MoAs2 (space group C2/m), (110) surface, 6.1 Å film by r2SCAN+SOC → work function φ 4.8 eV
rhombohedral Sc₄PdNi₂Cu (space group R3̄m), Pd-site Zn (ZnPd), 1 in every 4 substituted by DFT-r2SCAN → density of states within about 0.4 eV of the Fermi energy 0.653 states/eV per atom